{"compound": "MgLaGe2", "space_group": "P4/mmm", "method": "r²SCAN", "D_calc [g/cm³]": 5.577, "mean nearest-neighbor separation [Å]": 3.142, "cell parameter a [Å]": 4.682, "c [Å]": 4.190, "mean Ge-site bond distance (CN = 12) [Å]": 3.198}
{"compound": "BeLiVO₄", "space_group": "#82", "method": "r²SCAN", "D_calc [g/cm³]": 2.823, "mean nearest-neighbor separation [Å]": 1.696, "cell parameter a [Å]": 4.492, "c [Å]": 7.630, "mean Li-site bond distance (CN = 4) [Å]": 2.035}
{"compound": "Mg₄O₃F₂", "space_group": "#12", "method": "r²SCAN", "D_calc [g/cm³]": 3.277, "mean nearest-neighbor separation [Å]": 2.037, "cell parameter a [Å]": 9.973, "length of lattice vector b [Å]": 2.957, "c [Å]": 7.469, "conventional-cell β [°]": 122.5}
{"compound": "SrNbF7", "space_group": "P21/m", "method": "r²SCAN", "D_calc [g/cm³]": 4.423, "mean nearest-neighbor separation [Å]": 2.013, "cell parameter a [Å]": 4.872, "length of lattice vector b [Å]": 7.215, "c [Å]": 6.716, "conventional-cell β [°]": 94.33}
{"compound": "LaCoPtAs₂", "space_group": "#119", "method": "PBEsol", "D_calc [g/cm³]": 9.860, "mean nearest-neighbor separation [Å]": 2.592, "mean bond length at the Pt site for 4-fold coordination [Å]": 2.440}
{"compound": "TiCu₂Pt", "space_group": "#99", "method": "r²SCAN", "D_calc [g/cm³]": 11.30, "mean nearest-neighbor separation [Å]": 2.570, "cell parameter a [Å]": 2.821, "c [Å]": 6.833, "mean Pt-site bond distance (CN = 13) [Å]": 2.766}
{"compound": "LaZrNi2", "space_group": "Amm2", "method": "r²SCAN", "D_calc [g/cm³]": 7.465, "mean nearest-neighbor separation [Å]": 2.710, "cell parameter a [Å]": 4.269, "length of lattice vector b [Å]": 3.471, "c [Å]": 10.43, "mean Zr-site bond distance (CN = 7) [Å]": 2.812}
{"compound": "Sr3PbS4", "space_group": "Pmmm", "method": "r²SCAN", "D_calc [g/cm³]": 4.531, "mean nearest-neighbor separation [Å]": 3.009, "cell parameter a [Å]": 4.263, "length of lattice vector b [Å]": 6.027, "c [Å]": 8.533, "mean S-site bond distance (CN = 6) [Å]": 3.015}
{"compound": "SrMgSb", "space_group": "#139", "method": "r²SCAN", "D_calc [g/cm³]": 4.355, "mean nearest-neighbor separation [Å]": 3.195, "cell parameter a [Å]": 4.606, "c [Å]": 16.80, "mean Sr-site bond distance (CN = 9) [Å]": 3.484}
{"compound": "Ti₄Pt₄Sn₃Si", "space_group": "#215", "method": "r²SCAN", "D_calc [g/cm³]": 9.860, "mean nearest-neighbor separation [Å]": 2.610, "cell parameter a [Å]": 6.112, "mean bond length at the Sn site for 4-fold coordination [Å]": 2.687, "mean bond length at the Si site for 4-fold coordination [Å]": 2.533}
{"compound": "Sc₄La", "space_group": "#87", "method": "PBEsol", "D_calc [g/cm³]": 4.144, "mean nearest-neighbor separation [Å]": 3.255, "cell parameter a [Å]": 7.364, "c [Å]": 4.709, "mean Sc-site bond distance (CN = 10) [Å]": 3.295}
{"compound": "Ta3In", "space_group": "Cmmm", "method": "r²SCAN", "D_calc [g/cm³]": 14.50, "mean nearest-neighbor separation [Å]": 2.849, "cell parameter a [Å]": 3.411, "length of lattice vector b [Å]": 4.707, "c [Å]": 9.382, "minimum nearest-neighbour distance for In [Å]": 2.906}